{"compound": "the gas-phase ion-pair formation e⁻ + HfBr(NMe2)3 → Hf(NMe2)3⁺ + Br⁻ + e⁻", "method": "PBE0-D3(BJ)//ωB97X-D3(BJ)", "remark": "not checked against measurements", "thermochemical threshold at 0 K [eV]": 6.96}
{"compound": "the gas-phase ion-pair formation e⁻ + SiMe2(NHtBu) → SiMe(NHtBu)⁺ + CH3⁻ + e⁻", "method": "PBE0-D3(BJ)//ωB97X-D3(BJ)", "remark": "not checked against measurements", "thermochemical threshold at 0 K [eV]": 9.51}
{"compound": "gas-phase dissociative electron attachment e⁻ + SiMe2(SiMe3) → SiMe(SiMe3)⁻ + CH3", "method": "ωB97M-V//ωB97X-D3(BJ)", "remark": "not checked against measurements", "thermochemical threshold at 0 K [eV]": 1.80}
{"compound": "dissociative ionization of gas-phase MoBr₄ by electron impact to give MoBr₃⁺ + Br + 2e⁻", "method": "ωB97M-V//ωB97X-D3(BJ)", "remark": "not checked against measurements", "thermochemical threshold at 0 K [eV]": 11.48}